* AuCu5 (space group P-62m, No. 189), neutral copper vacancy defect (next to 3 Au and 9 Cu), in the copper-rich limit, using a cell of 36 atoms: HSE06 (remark: doubtful: it includes the strain energy of another functional's geometry) E_form 0.7 eV
* SrGa2Se2Te2 (space group Cccm, No. 66), neutral strontium antisite on the tellurium site, 28-atom host supercell, chemical potentials taken from the elemental phases: r²SCAN (remark: doubtful: it includes the strain energy of another functional's geometry) E_form 1.0 eV
* cubic UNi2Sn, neutral tin vacancy defect, 32-atom host supercell, chemical potentials taken from the elemental phases: LDA (remark: doubtful: it includes the strain energy of another functional's geometry) E_form 3.6 eV
* Sr2CaNbO6 (space group P21/c, No. 14), neutral strontium antisite on the calcium site, 40-atom host supercell, chemical potentials taken from the elemental phases: r2SCAN-L (remark: doubtful: it includes the strain energy of another functional's geometry) E_form 0.9 eV
* Co5Ni4 (space group I4/mmm, No. 139), neutral cobalt vacancy defect (next to 8 Co and 4 Ni), in the cobalt-rich limit, using a cell of 27 atoms: PET-OMat-S (machine-learned potential) E_form 1.7 eV
* Y3TaPd12 (space group P4/mmm, No. 123), neutral palladium vacancy defect (site 3 of 5), 32-atom host supercell, chemical potentials taken from the elemental phases: r2SCAN+SOC (remark: doubtful: it includes the strain energy of another functional's geometry) E_form 1.8 eV
* Au5Al (space group P-62m), neutral Al-on-Au antisite (next to 2 Al and 10 Au), 36-atom cell, Au-rich: PET-OMat-S (machine-learned potential) E_form 0.1 eV
* Cr3Se4 (space group P-1, No. 2), neutral selenium vacancy defect (4-fold site), in the chromium-rich limit, using a cell of 28 atoms: HSE06 (remark: doubtful: it includes the strain energy of another functional's geometry) E_form 0.1 eV
* TiWB2 (space group Amm2), neutral B vacancy (site 1 of 2), 28-atom cell, from the pure elements: optB88-vdW (remark: doubtful: it includes the strain energy of another functional's geometry) E_form 2.7 eV
* CoI3 (space group C2/m, No. 12), neutral hydrogen interstitial, in the iodine-rich limit, using a cell of 32 atoms: r2SCAN+rVV10 E_form 0.9 eV
* Pb2CdS3 (space group P-3m1, No. 164), neutral cadmium antisite on the lead site, 24-atom host supercell, chemical potentials taken from the elemental phases: SCAN (remark: doubtful: it includes the strain energy of another functional's geometry) E_form 0.1 eV
* Ge4Si11C (space group Pm), neutral Si vacancy (site 8 of 11), 32-atom cell, from the pure elements: optB86b-vdW (remark: doubtful: it includes the strain energy of another functional's geometry) E_form 2.5 eV
* Ca3AuAl3Ge2 (space group P31m), neutral Ge-on-Al antisite, 27-atom cell, from the pure elements: r²SCAN E_form 0.7 eV
* Sr2MgAg4Ga3 (space group P-4m2, No. 115), neutral gallium interstitial, 30-atom host supercell, chemical potentials taken from the elemental phases: r²SCAN E_form 0.9 eV
* Hf2TaSe4Te2 (space group P3m1, No. 156), neutral selenium vacancy defect (site 3 of 4), 36-atom host supercell, chemical potentials taken from the elemental phases: SCAN+rVV10 (remark: doubtful: it includes the strain energy of another functional's geometry) E_form 4.1 eV
* TiMn2 (space group Fd-3m), neutral Ti vacancy, 24-atom cell, Mn-rich: r²SCAN (remark: doubtful) E_form 5.0 eV